{"formula": "In3Al3SbP2As3", "sg": "P31m", "xc": "GGA-PBE", "empirically estimated Vickers hardness [GPa]": 4.685, "longitudinal sound velocity v_l (polycrystalline) [km/s]": 4.766, "polycrystalline transverse sound velocity [km/s]": 2.661, "elastic-constant Debye temperature T_D [K]": 296.4}
{"formula": "Al2GaBAs4", "sg": "P-42m", "xc": "GGA-PBE", "empirically estimated Vickers hardness [GPa]": 7.338, "longitudinal sound velocity v_l (polycrystalline) [km/s]": 5.743, "polycrystalline transverse sound velocity [km/s]": 3.391, "elastic-constant Debye temperature T_D [K]": 403.4}